DFT results

crystal	symmetry	functional	remark	energy of mixing from Cu and Au in the P63/mmc structure [meV/atom]
Au3Cu	P6_3/mmc	DFT (r2SCAN)	doubtful	-27.77